First-principles data

At the r²SCAN+rVV10 level, CdLa2S4 in #122 shows a density ρ of 5.30 g cm⁻³, an E_compound − E_competing phases of 67 meV per atom and a cohesion energy of 5.13 eV/atom. Experimentally, CdLa2S4 (Th3P4 type, I-43d) has a density of 5.12 g/cm³ (experimental).
According to r²SCAN+rVV10, AuRh3Ba2 in #166 has a density ρ of 10.45 g cm⁻³, a cohesion energy of 4.63 eV/atom and a density of states at the Fermi level of 0.48 per eV per atom.
At the DFT (r2SCAN) level, RhLiH2 in #123 shows a density ρ of 5.62 g cm⁻³, an E_compound − E_competing phases of 77 meV per atom, a cohesion energy of 3.24 eV/atom and a density of states at the Fermi level of 0.22 per eV per atom.
At the DFT (r2SCAN) level, Tl2Na in #191 shows a density ρ of 8.43 g cm⁻³, a cohesion energy of 1.85 eV/atom and a density of states at the Fermi level of 0.493 per eV per atom.